{"compound": "Si:P (60 nm, 7.5×10²⁰ cm⁻³) on Si:B (2×10¹⁸ cm⁻³) annealed for 0.0018 s at 1250 °C with 0.4× interstitials", "method": "Our DFT code (PBEsol)", "extent of dopant drive-in [nm]": 3.65, "sheet rho [Ω/sq]": 80.1, "junction abruptness [nm/decade]": 0.530, "active surface dopant concentration Ns [10¹⁹ cm⁻³]": 41.1}
{"compound": "Si:As (60 nm, 4×10²⁰ cm⁻³) on Si:B (5×10¹⁸ cm⁻³) annealed for 5 s at 1150 °C with 1.6× interstitials", "method": "VASP (r2SCAN) with the Fermi model", "extent of dopant drive-in [nm]": 52.2, "sheet rho [Ω/sq]": 95.6, "junction abruptness [nm/decade]": 8.30, "active surface dopant concentration Ns [10¹⁹ cm⁻³]": 15.1}